{"formula": "180° wall with an (010) wall plane in the polar o-phase (Pca2_1) of HfO2", "case": "with the tetragonal pattern reversed and the polar layers shifted by half a cell", "xc": "r2SCAN+rVV10", "remark": "not checked against measurements; the cell's two walls differ; a lower form on the path isn't counted", "DW energy [mJ/m²]": 373.5, "barrier to translate the whole wall by one step with each O remaining in its original cation tetrahedron [mJ/m²]": 306.4}
{"formula": "180° wall with an (010) wall plane in the polar o-phase (Pca2_1) of ZrO2", "case": "with the tetragonal pattern reversed and the polar layers in register, which is locally Pbca, at -2% biaxial strain across the polar axis", "xc": "DFT-PBEsol", "remark": "not checked against measurements", "DW energy [mJ/m²]": -51.2, "barrier for the whole wall to move one step with oxygen crossing the cation plane [mJ/m²]": 159.8, "change in polarization across the wall, with oxygen crossing the cation plane [μC/cm2]": 129.4}
{"formula": "the 180° domain wall on (100) in polar orthorhombic (Pca21) Hf0.5Zr0.5O2", "case": "with the tetragonal pattern reversed and the polar layers in register, cations ordered in planes that alternate along c, at +1% biaxial strain across the polar axis", "xc": "HSE06 on r2SCAN+rVV10 geometries", "remark": "not checked against measurements", "DW energy [mJ/m²]": 353.5, "barrier for the whole wall to move one step with oxygen crossing the cation plane [mJ/m²]": 28.7}
{"formula": "(11-20)-oriented 180° domain wall in AlN with the wurtzite structure", "case": "the armchair inversion boundary, at +5% biaxial strain across the polar axis", "xc": "LDA on r2SCAN+rVV10 geometries", "remark": "not checked against measurements", "DW energy [mJ/m²]": 226.5, "Peierls barrier of the domain wall per unit area [mJ/m²]": 151.7}